Computed values

compound & space group & case & functional & remark & result \\
\hline
added tungsten atom in amorphous SiO2 of normal density made by bond switching & - & charge q = +3, EF − E_VBM = Eg/2, mean of the per-cell minimum-energy sites & r2SCAN+rVV10 on r2SCAN geometries & not checked against measurements; the glass is a bond-switching model & formation energy in the W-rich limit (bulk W reference) 9.42 eV; solution energy relative to a free W atom 1.07 eV \\
amorphous In-Ga-Zn oxide (In:Ga:Zn = 3:2:1) & - & O atom (bonded to 2 In and 2 Ga; 3.11 Å from the defect) at an O vacancy holding one H (charge -1; as H on metal; the missing O was bonded to 1 In, 1 Ga and 1 Zn; nearest metals Zn at 1.9 Å, Ga at 1.9 Å, In at 2.2 Å, Ga at 3.2 Å and In at 3.7 Å) & r2SCAN & such values missed their lab check; a learned potential made the glass; metals trap two of the electrons, and in HSE06 such forms are almost never as stable as charge +1 & electric quadrupole coupling constant C_Q of the O-17 nucleus 2.11 MHz; EFG asymmetry parameter η 0.28 \\
Ti5Si3 & P63/mcm & dissolved Sb, rich limits set by the pure elements or spontaneous vacancies, ignoring other compounds & RPBE on r2SCAN geometries & not checked against measurements & Q_int (equilibrium, Ti-rich, from the most stable site) 4.53 eV; Q_int (equilibrium, Si-rich, from the most stable site) 2.91 eV \\
alpha-quartz SiO2 & - & complex formed by silicon-site hafnium and silicon-site carbon, charge +1, spin 1/2, about C1 symmetry, nucleus: O with 1 Si at 1.68 Å, with the most spin & r2SCAN on HSE06 geometries & - & e²qQ/h for ¹⁷O -14.8 MHz; net unpaired spin inside the atomic Voronoi polyhedron 0.874 electrons \\
β-Ga2O3 & - & complex formed by a hydrogen interstitial defect and gallium-site lithium, defect charge 0, S = 1/2, Ga position (4 × O, d_avg = 1.84 Å), ~C1 point symmetry & PBEsol on HSE06 geometries & - & sum of Ga atomic spin populations -0.02 electrons; sum of H atomic spin populations 0.00 electrons; sum of Li atomic spin populations 0.00 electrons; sum of O atomic spin populations 1.02 electrons \\
monoclinic ZrO2 (P21/c) with uncompensated O vacancies on 1.56% of O sites & - & pseudomorphic to the polar phase's (001) plane biaxially strained by -2%, adopting its own minimum-energy orientation, Zr32O63 cell & HSE06 on r2SCAN+rVV10 geometries & not checked against measurements & energy relative to the polar orthorhombic Pca2_1 film -43.3 meV per formula unit \\
(100) surface of molybdenum, initially bare, with 15.2 nitrogen atoms added per square nanometer & - & recoil ejection of MoN from the surface, outward-normal kick to the whole MoN group incl. shared ligands, 8 Mo-Mo, 3 Mo-N and 2 N-Mo bonds to the surface, Mo 1.07 Å below the highest atom, 0.79 nm² cell, 0 K & r2SCAN & this method missed its lab check on differences between elements' cohesive energies & unrelaxed binding energy of MoN (cost of removal as a neutral unit, all atoms fixed) 10.17 eV \\
amorphous In-Zn-O with In:Zn = 1:2 & - & O atom (neighbours Zn at 1.92 Å (which has 4 O), Zn at 2.13 Å (5 O), In at 2.19 Å (6 O), In at 2.24 Å (5 O)), pristine, quenched model 4 & HSE06 ΔSCF on r2SCAN geometries & not checked against measurements; a learned potential made the glass & O 1s core-level binding energy shift relative to the O average in the defect-free film 0.06 eV \\
hexagonal La2O3 & - & lanthanum-site chromium, charge -2, spin 5/2, about C1 symmetry, nucleus: O with 5 La at 2.42 to 2.80 Å, 3.0 Å from the atom with the most spin & HSE06 & this charge is never the stable one; the ground state is unsure & smallest-magnitude principal value of the ¹⁷O hyperfine tensor -4.21 MHz; ¹⁷O principal hyperfine coupling constant (middle by magnitude) -4.27 MHz; ¹⁷O principal hyperfine coupling constant (largest in magnitude) -8.23 MHz; core correction A1c to the ¹⁷O Fermi-contact hyperfine coupling 0.91 MHz \\
ZrSiO4 & I41/amd & La on Zr's site next to N on O's site, charge 0, spin 1, about Cs symmetry, nucleus: O with 1 Si at 1.60 Å and 2 Zr at 2.14 to 2.27 Å, 2.69 Å from the atom with the most spin, mean of 2 alike & PBEsol on HSE06 geometries & the ground state is unsure; the sign means little, as η is near 1 & e²qQ/h for ¹⁷O 2.01 MHz \\
Y on Mo's site in free-standing monolayer 2H-MoSe2 & - & - & rev-vdW-DF2 & such values missed their lab check & Ec − ε(1-/2-) 0.05 eV \\
gaseous ScH(iPr)2 & - & name: hydridodiisopropylscandium & G0W0@ωB97X-D3(BJ)//ωB97X-D3(BJ) & not checked against measurements & binding energy of occupied level 7, counted from the highest, with levels of like energy grouped 14.5 eV; binding energy of occupied level 8, counted from the highest, with levels of like energy grouped 14.9 eV; binding energy of occupied level 9, counted from the highest, with levels of like energy grouped 15.2 eV; binding energy of occupied level 10, counted from the highest, with levels of like energy grouped 15.6 eV; binding energy of occupied level 11, counted from the highest, with levels of like energy grouped 18.7 eV; binding energy of occupied level 12, counted from the highest, with levels of like energy grouped 22.6 eV \\
low-density amorphous InGaZnO4 (4.75 g/cm³) & - & O atom (neighbours Ga at 1.81 Å (which has 4 O), Zn at 1.89 Å (4 O), Zn at 1.93 Å (4 O)), melt-quench model no. 8, without defects, 1 eV smearing, energy calibration from the experimental ZnO peak position & r2SCAN with a full core hole & such values missed their lab check; a learned potential made the glass & O K-edge onset energy (σ = 0.25 Mb) 532.16 eV; O K-edge XAS centroid (528–548 eV) 538.66 eV; position of the 1st of 4 absorption peaks at the O K edge 535.2 eV; photon energy of O K-edge absorption peak 2 of 4 538.0 eV; O K-edge absorption peak energy (3rd of 4 peaks) 541.9 eV; photon energy of the 4th of 4 absorption maxima at the oxygen K edge 545.4 eV \\
amorphous Ga-Zn-O with Ga:Zn = 1:5 & - & Zn atom (bonded to 4 O at 1.98 to 2.04 Å) (the lower in coupling of 2 such), pristine, quenched model 6 & r2SCAN with semicore states & such values missed their lab check; a learned potential made the glass & C_Q(⁶⁷Zn) 23.4 MHz \\
α-Al2O3 & R-3c & Rh on Al's site, charge -3, spin 1/2, about C1 symmetry, nucleus: O with 3 Al at 1.77 to 1.87 Å and 1 Rh at 2.06 Å, 2.06 Å from the atom with the most spin & HSE06 & this charge is never the stable one & smallest-magnitude principal value of the ¹⁷O hyperfine tensor 0.96 MHz; ¹⁷O principal hyperfine coupling constant (middle by magnitude) 2.32 MHz; ¹⁷O principal hyperfine coupling constant (largest in magnitude) -11.2 MHz; core correction A1c to the ¹⁷O Fermi-contact hyperfine coupling 1.95 MHz \\
pre-reactive complex for the protonolysis reaction Ga(C2H5)2(NH2) + NH3 → Ga(C2H5)(NH2)2 + C2H6 in the gas phase & - & spin singlet & PBE0-D3(BJ)//ωB97X-D3(BJ) & not checked against measurements & enthalpy minus the summed enthalpies of the isolated reactants, all at 298 K -58.8 kJ mol⁻¹ \\
second intermediate in the aqueous cleavage of the Si-Ge bond of SiF3-Ge(GeH3)3 (a cluster model of SiGe) by water & - & 3 further explicit waters, in pure water, associative path; at this point: with the bond broken and a new group on the center & B3LYP-D4/C-PCM & - & Si–Ge(leaving group) distance 4.750 Å; new Si–O bond length 1.585 Å; angle between the newly formed bond and the leaving-group bond 61 deg \\
aqueous [Ga(NO3)3(H2O)3] & - & octahedral, singlet, ligand bound by 3 O; ligand, in any protonation state: nitrate & B3LYP-D4/C-PCM with no outer waters & - & highest harmonic vibrational frequency 3752 cm-1 \\
otherwise bare Si(001)-2×1 & - & reaction SnCl3* → SnCl2* + Cl* (decomposition of an adsorbed fragment; the group's Cl moves to a surface Si atom that is three or more bonds from its site, and its Sn atom bonds to a surface Si atom that is three or more bonds from its site) at neighbouring atoms of two dimers in one row (Si-SnCl3 and Si-Cl), computational cell spanning 2.36 nm^2 & HSE06-D3(BJ)//r2SCAN+rVV10 & a state with two lone dangling bonds may have a lower, spin-polarized form; its k-points omit Γ, so the gap may be too wide; the surface rearranged as it relaxed & calculated thin-slab band gap including surface states with the products adsorbed 1.04 eV \\
amorphous Ga-Zn oxide (Ga:Zn = 1:2) & - & O atom (bonded to 1 Ga and 3 Zn at 1.86 to 2.09 Å), defect-free, quenched sample 4 & r2SCAN with semicore states & such values missed their lab check; a learned potential made the glass & electric quadrupole coupling constant C_Q of the O-17 nucleus -2.80 MHz \\
4H-SiC & - & complex formed by a silicon-on-carbon antisite and carbon-site nitrogen, 4H polytype, charge 0, spin 1/2, on the hexagonal site of C and the quasi-cubic site of C, about Cs symmetry, nucleus: Si with 2 C at 1.87 Å, 1 N at 1.91 Å and 1 Si at 2.17 Å, with the most spin & r2SCAN on HSE06 geometries & this charge is never the stable one & net unpaired spin inside the atomic Voronoi polyhedron 0.183 electrons \\
amorphous In-Ga-O with In:Ga = 2:1 & - & O atom (bonded to 4 In; 3.70 Å from the defect) at an O vacancy holding two H (charge +2; as one H on metal and a hydroxyl; the missing O was bonded to 2 In and 1 Ga; nearest metals Ga at 1.9 Å, In at 2.2 Å, In at 2.2 Å, In at 3.4 Å and In at 3.7 Å) & HSE06 on r2SCAN geometries & such values missed their lab check; a learned potential made the glass & electric quadrupole coupling constant C_Q of the O-17 nucleus 2.78 MHz \\
reaction NiCp(NO)* → Ni(cyclo[CCHCHCHCH])(NO)* + H* on Si-terminated NiSi2(111) precovered with 5.2 CH3 per nm² & - & periodic surface cell of 1.15 square nanometres & RPBE//rev-vdW-DF2 & it binds differently on the clean surface & TS energy shift, covered minus clean surface, gas-referenced 0.90 eV \\
Ru(CH3NC(CH3)NCH2) on the Al/Ru-terminated RuAl(110) surface & - & - & optB88-vdW//rev-vdW-DF2 & the same calculation in rev-vdW-DF2 missed its lab check & ΔEf [Ru(s), CH4(g), NH3(g), H2(g) reference] 4.35 eV \\